| Crystal | Space group | Case | Method | Remark | Result |
|---|---|---|---|---|---|
| α-MoB2 | - | carbon substitutional on boron, site fraction 1/16 | WC | doubtful: it includes the strain energy of another functional's geometry | substitutional energy 2.0 eV |
| TiSn3NbS10 | P3m1 | neutral sulfur antisite on the tin site (site 1 of 3), 45-atom cell, chemical potentials of the pure elements | MACE-MPA-0 (machine-learned potential) | doubtful: it includes the strain energy of another functional's geometry | E_form 2.9 eV |
| LaZnSi | I41md | - | optB86b-vdW | doubtful: it includes the strain energy of another functional's geometry | formation energy from the elements -0.7 eV atom⁻¹ |
| Pb3S2Se | P21/m | (010) surface plane, 8.4 Å thin film | hybrid DFT (HSE06) | - | CBM depth below vacuum 3.0 eV |